{"compound": "As, F and Sb on +3%-strained Ge(111) at one-third monolayer each", "method": "VASP (PBE)", "grafting energy E_graft [eV per site]": -0.306}
{"compound": "tetragonal CsSn2Br5", "space_group": "I4/mcm, #140", "method": "r²SCAN+rVV10", "density ρ [g cm⁻³]": 4.73, "energy above the convex hull of competing phases [meV atom⁻¹]": -21, "cohesive energy per atom [eV per atom]": 3.07}
{"compound": "tetragonal GaSbO4 (gallium antimonate)", "space_group": "I41md, #109", "system": "(100) facet", "method": "band alignment in G0W0 (on r²SCAN's bands)", "G0W0 ionization potential [eV]": 9.59, "electron affinity χ of the lowest-energy surface from G_0W_0 [eV]": 6.08}
{"compound": "cubic SrPtP", "space_group": "P213, #198", "system": "(100) facet", "method": "DFT-r2SCAN", "surface energy σ [J m⁻²]": 0.9}
{"compound": "rhombohedral LaInS2", "space_group": "R-3m, #166", "method": "DFT-PBE", "magnetic moment per atom [Bohr magnetons per atom]": 0.0}
{"compound": "ErCoGa2", "space_group": "Cmcm", "system": "(010) surface", "method": "RPBE", "E_ads(C) from RPBE [eV]": 2.50}
{"compound": "tetragonal ErMn2Ge2", "space_group": "I4/mmm, #139", "system": "(001) facet", "method": "RPBE", "E_ads(H) from RPBE [eV]": -0.28, "E_ads(N) from RPBE [eV]": -0.33, "difference in energy of adsorption (H minus N) at the GGA-RPBE level [eV]": 0.05}
{"compound": "wurtzite aluminum monophosphide", "space_group": "P63mc, #186", "method": "DD-r²SCANH", "minimum direct energy gap less the fundamental gap with the dielectric-dependent hybrid DD-r²SCANH [eV]": 0.77}